DFT results

compound & case & functional & remark & result \\
\hline
amorphous Si3N4 with 4.3 NH2 and 4.3 NH per nm² & methanesulfonic acid adsorbed, 1.16 nm² cell, gas at 10 Pa & transition-state theory on optB88-vdW//r²SCAN+rVV10 & not checked against measurements; one patch of a glass that a learned potential made; the slab has a lower form & log10 of the equilibrium fractional coverage by the intact molecule, ignoring reactions (250 °C) -3.0 \\
bare Cu(111) surface & bis(dimethylamino)dimethylsilane adsorbed, cell footprint 0.88 nm², gas pressure set to 10 Pa & transition-state theory on r²SCAN+rVV10 & - & log10 of the equilibrium fractional coverage by the intact molecule, ignoring reactions (250 °C) -5.1 \\
a-Al2O3 with an OH site density of 7.2 sites/nm² & MoO2Cl2 adsorbed on a full inhibitor layer of trichloro(propyl)silane (bound by Si(nPr)Cl3 + H* → SiC3H7Cl2* + HCl; 2.7 per nm²), cell footprint 1.11 nm², gas pressure set to 10 Pa & transition-state theory on optB88-vdW//r²SCAN+rVV10 & not checked against measurements; one patch of a glass that a learned potential made; the slab has a lower form; with estimated vibrations & log10 of the equilibrium fractional coverage by the intact molecule, ignoring reactions (400 °C) -6.9 \\
TiN(111) capped by 1 ML O in the next-layer N positions, with one in three O bearing H & Hf(NO3)4 adsorbed, cell footprint 0.93 nm², gas pressure set to 10 Pa & transition-state theory on optB88-vdW//r²SCAN+rVV10 & not checked against measurements; includes a rearrangement of the surface & log10 of the equilibrium fractional coverage by the intact molecule, ignoring reactions (250 °C) 0.0 \\
amorphous Si2N2O substrate exposing 1.7 NH2, 3.4 OH and 3.4 NH sites per square nanometer & SnCl4 adsorbed, cell footprint 1.18 nm², gas pressure set to 10 Pa & transition-state theory on ωB97M-V//r²SCAN+rVV10 & not checked against measurements; one patch of a glass that a learned potential made; the slab has a lower form & log10 of the equilibrium fractional coverage by the intact molecule, ignoring reactions (250 °C) -2.8 \\
a-HfO2 with an OH site density of 6.7 sites/nm² & MoO2Br2 adsorbed, cell footprint 1.19 nm², gas pressure set to 10 Pa & transition-state theory on rev-vdW-DF2//r²SCAN+rVV10 & not checked against measurements; one patch of a glass that a learned potential made & log10 of the equilibrium fractional coverage by the intact molecule, ignoring reactions (250 °C) -0.5 \\
bare Ru(0001) surface & (1-ethyl-1,4-cyclohexadiene)(ethylbenzene)ruthenium adsorbed on a full inhibitor layer of ethanol (bound by EtOH → C2H5O* + ½ H2; 5.7 per nm²), cell footprint 1.57 nm², gas pressure set to 10 Pa & transition-state theory on r²SCAN+rVV10 & not checked against measurements; with estimated vibrations & log10 of the equilibrium fractional coverage by the intact molecule, ignoring reactions (250 °C) -8.8 \\
hydroxylated monoclinic ZrO2(-111) with 4.5 bridging OH nm⁻² & MoO2Br2 adsorbed, cell footprint 1.33 nm², gas pressure set to 10 Pa & transition-state theory on rev-vdW-DF2//r²SCAN+rVV10 & not checked against measurements; includes a rearrangement of the surface; the adsorbed molecule has a nearly broken bond & log10 of the equilibrium fractional coverage by the intact molecule, ignoring reactions (250 °C) 0.0 \\
non-crystalline SiO2 with an areal fluorine density of 4.1 atoms nm⁻² & (cyclopentadienyl)tris(dimethylamido)hafnium adsorbed, cell footprint 1.45 nm², gas pressure set to 10 Pa & transition-state theory on HSE06-D3(BJ)//r²SCAN+rVV10 & not checked against measurements; one patch of a glass that a learned potential made; the slab has a lower form & log10 of the equilibrium fractional coverage by the intact molecule, ignoring reactions (250 °C) -11.0 \\
bare W(110) surface & WCl5 adsorbed on a full inhibitor layer of bis(dimethylamino)dimethylsilane (bound by SiMe2(NMe2)2 → SiC4H12N* + C2H6N*; 1.3 per nm²), cell footprint 1.48 nm², gas pressure set to 10 Pa & transition-state theory on optB88-vdW//r²SCAN+rVV10 & not checked against measurements; it binds more strongly between the inhibitors; the adsorbed precursor is ionized, so this holds only at about one per cell; with estimated vibrations & log10 of the equilibrium fractional coverage by the intact molecule, ignoring reactions (400 °C) -3.6 \\
Si(110) covered by a monolayer of hydrogen (one atom bound to each uppermost Si) & SiHCl3 adsorbed, cell footprint 1.25 nm², gas pressure set to 10 Pa & transition-state theory on optB88-vdW//r²SCAN+rVV10 & not checked against measurements & log10 of the equilibrium fractional coverage by the intact molecule, ignoring reactions (250 °C) -8.6 \\
a-Ta2O5 with an OH site density of 4.7 sites/nm² & HfCl4 adsorbed on a full inhibitor layer of (dimethylamino)trimethylsilane (bound by SiMe3(NMe2) + H* → SiC3H9* + C2H7N; 3.9 per nm²), less one molecule per cell,, cell footprint 1.27 nm², gas pressure set to 10 Pa & transition-state theory on ωB97M-V//r²SCAN+rVV10 & not checked against measurements; one patch of a glass that a learned potential made; the slab has a lower form; with estimated vibrations & log10 of the equilibrium fractional coverage by the intact molecule, ignoring reactions (250 °C) -4.2 \\
a-InGaZnO4 with an OH site density of 6.9 sites/nm² & tricarbonyl(trimethylenemethane)ruthenium adsorbed on a full inhibitor layer of butanethiol (bound by BuSH + OH* → C4H9S* + H2O; 5.2 per nm²), less one molecule per cell,, cell footprint 1.16 nm², gas pressure set to 10 Pa & transition-state theory on r²SCAN+rVV10 & not checked against measurements; one patch of a glass that a learned potential made; the slab has a lower form; with estimated vibrations & log10 of the equilibrium fractional coverage by the intact molecule, ignoring reactions (250 °C) -9.7 \\
a-TiO2 with an OH site density of 4.1 sites/nm² & bis(ethylcyclopentadienyl)ruthenium adsorbed on a full inhibitor layer of bis(dimethylamino)dimethylsilane (bound by SiMe2(NMe2)2 + H* → SiC4H12N* + C2H7N; 2.0 per nm²), less one molecule per cell,, cell footprint 1.46 nm², gas pressure set to 10 Pa & transition-state theory on HSE06-D3(BJ)//r²SCAN+rVV10 & not checked against measurements; one patch of a glass that a learned potential made; with estimated vibrations & log10 of the equilibrium fractional coverage by the intact molecule, ignoring reactions (250 °C) -4.0 \\
Cu2O(100) with 5.6 bridging OH per nm² (a model of copper's native oxide) & bis(ethylcyclopentadienyl)ruthenium adsorbed on a full inhibitor layer of ethanol (bound by EtOH + OH* → C2H5O* + H2O; 5.6 per nm²), less one molecule per cell,, 1.43 nm² cell, gas at 10 Pa & transition-state theory on HSE06-D3(BJ)//r²SCAN+rVV10 & not checked against measurements; with estimated vibrations & log10 of the equilibrium fractional coverage by the intact molecule, ignoring reactions (250 °C) -7.7 \\
bare Mo(110) & MoOCl4 adsorbed on a full inhibitor layer of bis(dimethylamino)dimethylsilane (bound by SiMe2(NMe2)2 → SiC6H17N2* + ½ H2; 2.0 per nm²), 1.54 nm² cell, gas at 10 Pa & transition-state theory on optB88-vdW//r²SCAN+rVV10 & not checked against measurements; the adsorbed precursor is ionized, so this holds only at about one per cell; with estimated vibrations & log10 of the equilibrium fractional coverage by the intact molecule, ignoring reactions (400 °C) 0.0 \\
native oxide of molybdenum, modeled as amorphous MoO3 with 4.1 OH per nm² & MoOCl4 adsorbed, cell footprint 1.46 nm², gas pressure set to 10 Pa & transition-state theory on ωB97M-V//r²SCAN+rVV10 & not checked against measurements; one patch of a glass that a learned potential made & log10 of the equilibrium fractional coverage by the intact molecule, ignoring reactions (250 °C) -5.6 \\
bare Pt(111) surface & MoCl5 adsorbed, cell footprint 1.07 nm², gas pressure set to 10 Pa & transition-state theory on r²SCAN+rVV10 & includes a change of the surface's moments; its electronic state is in doubt & log10 of the equilibrium fractional coverage by the intact molecule, ignoring reactions (250 °C) 0.0 \\
native oxide of tungsten, modeled as amorphous WO3 with 4.1 OH per nm² & HfCl4 adsorbed on a full inhibitor layer of bis(dimethylamino)dimethylsilane (bound by SiMe2(NMe2)2 + 2 H* → SiC4H13N* + C2H7N; 2.0 per nm²), less one molecule per cell,, cell footprint 1.46 nm², gas pressure set to 10 Pa & transition-state theory on rev-vdW-DF2//r²SCAN+rVV10 & not checked against measurements; one patch of a glass that a learned potential made; with estimated vibrations & log10 of the equilibrium fractional coverage by the intact molecule, ignoring reactions (250 °C) 0.0 \\